Calculated properties

| crystal | symmetry | functional | result |
|---|---|---|---|
| IrY2Se5 | Cm, #8 | r2SCAN+rVV10 | ρ_calc 6.29 g cm⁻³; formation energy ΔEcp relative to the most competing phases 59 meV/atom; cohesive energy 5.19 eV atom⁻¹; electronic DOS g(EF) 0.06 per eV per atom |
| NbGaCoO6 | C2, #5 | r2SCAN+U | ρ_calc 4.80 g cm⁻³; formation energy ΔEcp relative to the most competing phases 227 meV/atom |
| GaAsO3 | R-3, #148 | r2SCAN+rVV10 | ρ_calc 4.90 g cm⁻³; cohesive energy 4.62 eV atom⁻¹ |
| RhSiSb | P2_1, #4 | r2SCAN+rVV10 | ρ_calc 7.24 g cm⁻³; formation energy ΔEcp relative to the most competing phases 73 meV/atom; cohesive energy 4.98 eV atom⁻¹; electronic DOS g(EF) 0.11 per eV per atom |